DFT results

With r2SCAN+rVV10, we obtain for Ta(NtBu)(NEt2)3 adsorbed on bare Ge(100), with buckled dimers (p(2×2)) (coverage 0.39 per nm², intact) (remark: this method missed its lab check) an adsorption energy (negative if bound) of -1.96 eV.
Calculations on SiH3OH adsorbed on Ru/Si-terminated CsCl-type RuSi(110) with RPBE//rev-vdW-DF2 (remark: the same calculation in rev-vdW-DF2 missed its lab check) yield an adsorption energy E_ads (negative = bound) of -1.06 eV and a formation energy E_f with respect to gaseous H2O, SiH4 and H2 of -1.56 eV.
Calculations on trimethyl(pyrrolidino)silane adsorbed on bare Cu(111) (coverage 0.67 per nm², intact) with rev-vdW-DF2 (remark: the same calculation in r2SCAN+rVV10 missed its lab check) yield an adsorption energy (negative if bound) of -0.81 eV.
With rev-vdW-DF2, we obtain for TiBr3 adsorbed on N/Ti-terminated TiN(100) (remark: this method missed its lab check) an adsorption energy E_ads (negative = bound) of -3.37 eV and an E_f [reference phases: Ti(s), HBr(g), H2(g)] of -6.09 eV.